DFT results

Ge (Fd-3m) with Pb on 3.12% of the Ge sites (1.4×10²¹ cm⁻³), periodic array of neutral dopants, at the undoped r2SCAN lattice, no spin-orbit coupling, conduction band edge taken at L / TASK on r²SCAN geometries (remark: the same calculation in HSE06 missed its lab check; other states lie between the host-like edges; the band edge that is followed isn't the host's outermost in this method) / theoretical doping-induced change in the separation of the host-like conduction and valence band edges -0.094 eV